Computed values

r2SCAN+rVV10 run on clean (010)-oriented β-Ga₂O₃ slab, reaction GaCl3(NMe3)2* + 3 H* (on O) → Ga vacancy holding 3 H + GaCl3(NMe3)2(g) at a top Ga atom (originally bonded to 3 O), 1.37 nm² slab cell (remark: not checked against measurements; a state may be metastable; the surface is metastable, as it has a lower form) finished: desorption energy of the etch product = 2.45 eV
r2SCAN+rVV10 run on (011̄2) facet of InF₃, reaction In(SCH3)2* + F* → In vacancy + InF(SCH3)2(g) at a top In atom (originally bonded to 6 F), 1.17 nm² slab cell (remark: not checked against measurements) finished: desorption energy of the etch product = 4.45 eV
RPBE//r2SCAN+rVV10 run on (100) facet of HfF₄, reaction Hf(dmae)2* + 2 F* → Hf vacancy + HfF2(dmae)2(g) (dmae = 2-dimethylaminoethoxide) at a top Hf atom (originally bonded to 6 F), 1.52 nm² slab cell (remark: not checked against measurements; a state may be metastable) finished: desorption energy of the etch product = 0.32 eV
r2SCAN+rVV10 run on NiF2(110), reaction Ni(NMe2)2* → Ni vacancy + Ni(NMe2)2(g) at a top Ni atom (originally bonded to 5 F), 1.20 nm² cell (remark: not checked against measurements; its electronic state is in doubt) finished: desorption energy of the etch product = 3.44 eV
r2SCAN+rVV10 run on α-PdCl₂(110) slab, reaction PdI* + Cl* → Pd vacancy + PdClI(g) at a top Pd atom (originally bonded to 4 Cl), 1.55 nm² slab cell (remark: not checked against measurements; another spin state is close in energy) finished: desorption energy of the etch product = 5.24 eV
rev-vdW-DF2//r2SCAN+rVV10 run on surface site with coordination number 5 on α-AlF₃(011̄2), reaction Al(SCH3)3* → Al vacancy + Al(SCH3)3(g) at a top Al atom (originally bonded to 5 F), 1.92 nm² slab cell (remark: not checked against measurements; a state may be metastable) finished: desorption energy of the etch product = 3.32 eV
ωB97M-V//r2SCAN+rVV10 run on bixbyite-structure In₂O₃(111) fluorinated to 3.4 F per nm², reaction In(NH2)* + 2 F* → In vacancy + InF2(NH2)(g) at a top In atom (originally bonded to 3 O and 3 F), 1.78 nm² slab cell (remark: not checked against measurements) finished: desorption energy of the etch product = 6.42 eV
HSE06-D3(BJ)//r2SCAN+rVV10 run on (001) facet of SnF₄, reaction Sn(C2H5)4* → Sn vacancy + Sn(C2H5)4(g) at a top Sn atom (originally bonded to 6 F), 1.65 nm² slab cell (remark: not checked against measurements; a ligand is more a radical than an anion; a state is an ion pair, not a neutral adsorbed molecule; a state may be metastable; its electronic state is in doubt) finished: desorption energy of the etch product = 0.36 eV
HSE06-D3(BJ)//r2SCAN+rVV10 run on LaF3(0001), reaction La(CF3COO)2* + F* → La vacancy + LaF(CF3COO)2(g) at a top La atom (originally bonded to 9 F), 1.33 nm² cell (remark: not checked against measurements) finished: desorption energy of the etch product = 6.03 eV
RPBE//r2SCAN+rVV10 run on surface-fluorinated monoclinic HfO₂(1̄11) (F coverage: 18.3 atoms/nm²), reaction Hf(SCH3)3* + F* → Hf vacancy + HfF(SCH3)3(g) at a top Hf atom (originally bonded to 6 F; already out on the surface, 6.3 Å from its lattice site), for a reconstructed variant of the surface, lateral cell area 1.31 nm² (remark: not checked against measurements; includes a rearrangement of the surface; the surface has many rebuilt forms, and lower ones may exist; the surface is metastable, as it has a lower form) finished: desorption energy of the etch product = 0.37 eV
RPBE//r2SCAN+rVV10 run on HfOF₂ in amorphous form, reaction HfBr4* → Hf vacancy + HfBr4(g) at a top Hf atom (originally bonded to 6 F), 1.39 nm² slab cell (remark: not checked against measurements; a state may be metastable; one site of one small amorphous model) finished: desorption energy of the etch product = -1.23 eV
RPBE//r2SCAN+rVV10 run on ScF₃(100) surface at a six-coordinate site, reaction Sc(HCOO)2* + F* → Sc vacancy + ScF(HCOO)2(g) at a top Sc atom (originally bonded to 6 F), 1.62 nm² slab cell (remark: not checked against measurements; includes a rearrangement of the surface; the vacancy's form may be peculiar to r2SCAN+rVV10) finished: desorption energy of the etch product = 3.71 eV
ωB97M-V//r2SCAN+rVV10 run on fluorinated rutile SnO2(110), with 9.3 F per nm², reaction Sn(tfac)4* → Sn vacancy + Sn(tfac)4(g) (tfac = trifluoroacetylacetonate) at a top Sn atom (originally bonded to 5 O and 1 F), 1.29 nm² cell (remark: not checked against measurements; a state may be metastable; crowded by its periodic images; sensitive to the slab's thickness; the last uptake includes an O atom's return to its site) finished: desorption energy of the etch product = 2.66 eV
ωB97M-V//r2SCAN+rVV10 run on CoCl2(10-14), reaction Co(N2H4)* + 2 Cl* → Co vacancy + CoCl2(N2H4)(g) at a top Co atom (originally bonded to 5 Cl), 1.49 nm² cell (remark: not checked against measurements) finished: desorption energy of the etch product = 3.06 eV
HSE06-D3(BJ)//r2SCAN+rVV10 run on YF₃(010) with an extra YF₃ formula unit, reaction Y(acac)3* → Y(acac)3(g) at the added Y atom (originally bonded to 6 F), 1.66 nm² slab cell (remark: not checked against measurements) finished: desorption energy of the etch product = 2.32 eV
RPBE//r2SCAN+rVV10 run on chlorinated monoclinic HfO2(-111), with 9.2 Cl per nm², reaction Hf(CF3COO)4* → Hf vacancy + Hf(CF3COO)4(g) at a top Hf atom (originally bonded to 4 O and 3 Cl), 1.31 nm² cell (remark: not checked against measurements; includes the strain of a crowded layer; may include a rearrangement of the surface) finished: desorption energy of the etch product = -0.94 eV
RPBE//r2SCAN+rVV10 run on (110) facet of CuCl, reaction Cu(NH3)* + Cl* → Cu vacancy + CuCl(NH3)(g) at a top Cu atom (originally bonded to 3 Cl), 1.60 nm² slab cell (remark: not checked against measurements; the whole slab distorted, so it may not be the real surface) finished: desorption energy of the etch product = 0.41 eV
rev-vdW-DF2//r2SCAN+rVV10 run on GaF₃(011̄2) with an extra GaF₃ formula unit, reaction Ga(NMe2)3* → Ga(NMe2)3(g) at the added Ga atom (originally bonded to 6 F), 2.01 nm² slab cell (remark: not checked against measurements) finished: desorption energy of the etch product = 3.49 eV
RPBE//r2SCAN+rVV10 run on β-ZrF₄(100) bearing one additional ZrF₄ unit, reaction ZrH* + 3 F* → ZrHF3(g) at the added Zr atom (originally bonded to 6 F), 1.54 nm² slab cell (remark: not checked against measurements) finished: desorption energy of the etch product = 0.00 eV
HSE06-D3(BJ)//r2SCAN+rVV10 run on (110) facet of MgF₂, reaction Mg(en)* + 2 F* → Mg vacancy + MgF2(en)(g) (en = ethylenediamine) at a top Mg atom (originally bonded to 5 F), 1.58 nm² slab cell (remark: not checked against measurements) finished: desorption energy of the etch product = 6.48 eV
ωB97M-V//r2SCAN+rVV10 run on (101̄0) facet of LaCl₃, reaction La(NMe3)* + 3 Cl* → La vacancy + LaCl3(NMe3)(g) at a top La atom (originally bonded to 8 Cl), 1.96 nm² slab cell (remark: not checked against measurements) finished: desorption energy of the etch product = 5.02 eV
RPBE//r2SCAN+rVV10 run on (111) facet of CaF₂, reaction CaI* + F* → Ca vacancy + CaFI(g) at a top Ca atom (originally bonded to 7 F), 1.52 nm² slab cell (remark: not checked against measurements) finished: desorption energy of the etch product = 4.33 eV
ωB97M-V//r2SCAN+rVV10 run on (111) facet of CdF₂, reaction CdH* + F* → Cd vacancy + CdHF(g) at a top Cd atom (originally bonded to 7 F), 1.50 nm² slab cell (remark: not checked against measurements; a state may be metastable) finished: desorption energy of the etch product = 3.17 eV
HSE06-D3(BJ)//r2SCAN+rVV10 run on (111) facet of SrF₂, reaction Sr(NH3)* + 2 F* → Sr vacancy + SrF2(NH3)(g) at a top Sr atom (originally bonded to 7 F), 1.29 nm² slab cell (remark: not checked against measurements) finished: desorption energy of the etch product = 6.37 eV
rev-vdW-DF2//r2SCAN+rVV10 run on clean bixbyite Y₂O₃(111), reaction Y(dmae)3* + 3 H* (on O) → Y vacancy holding 3 H + Y(dmae)3(g) (dmae = 2-dimethylaminoethoxide) at a top Y atom (originally bonded to 5 O), 1.94 nm² slab cell (remark: not checked against measurements; a state may be metastable) finished: desorption energy of the etch product = 6.02 eV
ωB97M-V//r2SCAN+rVV10 run on fluorinated anatase TiO2(101), with 10.3 F per nm², reaction TiH* + 3 F* → Ti vacancy + TiHF3(g) at a top Ti atom (originally bonded to 4 O and 2 F), 1.16 nm² cell (remark: not checked against measurements; a state may be metastable) finished: desorption energy of the etch product = 3.59 eV
HSE06-D3(BJ)//r2SCAN+rVV10 run on (101) facet of ZnF₂, reaction Zn(CH3)2* → Zn vacancy + Zn(CH3)2(g) at a top Zn atom (originally bonded to 5 F), 1.32 nm² slab cell (remark: not checked against measurements; a state may be metastable) finished: desorption energy of the etch product = 1.14 eV
HSE06-D3(BJ)//r2SCAN+rVV10 run on fluorinated (0001)-oriented alpha-phase Al₂O₃, fluorine areal density 10.2×10¹⁴ cm⁻², reaction Al(CF3COO)2* + F* → Al vacancy + AlF(CF3COO)2(g) at a top Al atom (originally bonded to 3 F and 3 O), for a reconstructed variant of the surface, lateral cell area 1.37 nm² (remark: not checked against measurements; the surface has many rebuilt forms, and lower ones may exist) finished: desorption energy of the etch product = 5.83 eV
r2SCAN+rVV10 run on Fe(110) surface with an adatom, reaction Fe(hfac)2* → Fe(hfac)2(g) at the added Fe atom (originally bonded to 4 Fe), 1.44 nm² slab cell (remark: not checked against measurements; crowded by its periodic images) finished: desorption energy of the etch product = 5.49 eV
ωB97M-V//r2SCAN+rVV10 run on β-PbF2(111), reaction Pb(Me2amd)2* → Pb vacancy + Pb(Me2amd)2(g) (Me2amd = N,N'-dimethylacetamidinate) at a top Pb atom (originally bonded to 7 F), 1.35 nm² cell (remark: not checked against measurements; may include a rearrangement of the surface; the vacancy's form may be peculiar to r2SCAN+rVV10) finished: desorption energy of the etch product = 1.95 eV